Calculated properties

Calculations on the reaction Ru(dmbd)(CO)3 → C9H9O3Ru* + H* (by C-H scission; Ru(dmbd)(CO)3 = tricarbonyl(2,3-dimethylbutadiene)ruthenium) at a full inhibitor layer of acetylacetone (enol) (bound by Hacac → C5H7O2* + ½ H2; 2.5 per nm²) on bare (0001) face of ruthenium (1.57 nm² supercell, gas pressure 10 Pa) with transition-state theory on r²SCAN+rVV10 (remark: not checked against measurements; a product has no bond to the surface, and might desorb; an unconfirmed saddle; its electronic state is in doubt; with estimated vibrations) yield a log10 of the backward rate constant (s⁻¹) at 250 °C of 7.0.

Calculations on MgCp2 adsorbed on bare Si(100), with buckled dimers (p(2×2)) (molecularly adsorbed at 0.85 per nm²) with r²SCAN+rVV10 (remark: partly dissociated, with a bond stretched by over 18%) yield a net atoms-in-molecules (Bader) charge on the adsorbate of 0.15 e and a ΔE_vac on adsorption of -1.35 eV.

Calculations on thermal ALD of Mo on Mo(321) from Mo(N(CH3)2)4, then O2 (doses: 10 Pa for 2 s then 100 Pa for 10 s, with 5 s purges) with a mean-field microkinetic model on optB88-vdW//rev-vdW-DF2 (worse than guessing on published processes) (remark: this model missed its lab check; every site acts as a step edge in the model; the model has no sink for the precursor's carbon, so any that stays limits growth; saturation is unsure, as dense layers rebuild the surface; no growth of Mo, with solid MoO2 favoured; that may be false, as this functional puts deposition too far uphill) yield a net number of Mo atoms deposited per unit area per cycle at 100 °C of 0.00 atoms/nm², a net number of Mo atoms deposited per unit area per cycle at 200 °C of 0.00 atoms/nm² and a net number of Mo atoms deposited per unit area per cycle at 300 °C of 0.00 atoms/nm².

Calculations on the reaction CH3O3S* + H2O → MeSO3H + OH* at a full inhibitor layer of methanesulfonic acid (bound by MeSO3H → CH3SO3* + ½ H2; 6.1 per nm²) on bare W(110) (1.48 nm² cell, gas at 10 Pa) with transition-state theory on rev-vdW-DF2//r²SCAN+rVV10 (remark: r2SCAN+rVV10 missed its lab check on layers' densities and losses; a higher saddle may lie on the way; a lower path may exist; the top comes before the co-reactant splits) yield a log10 of the backward rate constant (s⁻¹) at 250 °C of 10.0 and a log10 of the reactive sticking coefficient at 250 °C of -11.1.

With r²SCAN+rVV10, we obtain for the Ruddlesden-Popper form of Sr4Ti3O10 ((001) thin film, +0.5% in-plane biaxial strain, I4/mmm, ideal Ruddlesden-Popper setting with a ≤ b) (remark: this method missed its lab check; functionals disagree on whether it's polar; r2SCAN+rVV10 missed a lab check of how strain shifts anatase's soft mode) a soft-mode frequency ωs in the a direction of 28 cm-1, a frequency of the soft mode polarized along b of 28 cm-1, a c-axis soft-mode frequency of 181 cm-1, a relative contribution of the soft mode to the lattice dielectric constant along a of 0.58, a soft-mode fraction of the ionic dielectric constant along b of 0.58 and a soft-mode fraction of the ionic dielectric constant along c of 0.29.

Calculations on the (011) twin boundary in MnP-type NiSi with interstitial carbon (areal solute density 3.01 atoms/nm²) with r²SCAN + Landauer transport (remark: this method missed its lab check on pure metals' clean boundaries; may not be converged) yield a solute contribution to the specific grain boundary resistance of 0.020 fΩ m², a specific resistance (resistance × area) of 1.86 fΩ m², an average electron reflection coefficient of 51.1 % and a Landauer–Büttiker conductance per unit area of 0.2752 ×10¹⁵ S/m².

With r²SCAN-D4//ωB97X-D3(BJ), we obtain for the gas-phase dissociative ionization e⁻ + Ge(CH2tBu)Cl3 → GeCl3 + CH2tBu⁺ (rearranged) + 2 e⁻ (remark: not checked against measurements) a thermochemical threshold at 0 K of 9.43 eV.

Calculations on a free pair of neutral carbon and thallium atoms (lowest state found, impact parameter b = 0, vs. Ecm) with scalar-relativistic ωB97M-V (remark: not checked against measurements; lacks spin-orbit coupling, which matters here) yield an apsis of the collision at 1 eV of 1.657 Å, an apsis of the collision at 3 eV of 1.556 Å, an apsis of the collision at 10 eV of 1.362 Å, an apsis of the collision at 30 eV of 1.142 Å and an apsis of the collision at 100 eV of 0.887 Å.

Calculations on a Pca2_1 ZrO2 (001) slab in vacuum (3 cation layers) (P along c, adsorption of 1 OH⁻ on the P+ surface and 1 H⁺ on the P− surface per 27 Å²) with PBEsol on r²SCAN+rVV10 geometries (remark: not checked against measurements; rough, as the bare film leaves this phase) yield an E(products) − E(reactants) per pair of charges put on the faces when the bare slab takes up H2O of -0.761 eV.

Calculations on the metathesis reaction TaBr5 + Zn(C2H5)2 → Ta(C2H5)Br4 + Zn(C2H5)Br in the gas phase with r²SCAN-D4//ωB97X-D3(BJ) (remark: not checked against measurements) yield an enthalpy of reaction at 298 K of -52.4 kJ mol⁻¹.

With r²SCAN+rVV10, we obtain for AlN(10-10), with one F on each top Al and one H on each top N, after adsorbing 8.6 HF per nm² (0.93 nm² supercell) (remark: a rebuilt layer, which a real surface needn't reach) a valence band maximum of the slab's upper half relative to vacuum of -7.44 eV and a LUMO energy of the top half of the slab with respect to the vacuum level of -2.17 eV.

Calculations on ScNi (Pm-3m) (r2SCAN structure) with LAK yield a mean Fermi velocity vF of 6.37 ×10⁵ m/s.